DFT results

r2SCAN+rVV10 run on adsorbate-free Pd(111), O atom (bonded to 3 Pd of the surface) of adsorbed atomic O, coverage 0.95 per nm² finished: shortest O–Pd bond length to the surface = 1.97 Å, d_max(O–Pd) to the surface = 1.98 Å, vertical offset Δz from the highest non-H atom of the pre-adsorption surface = 1.1 Å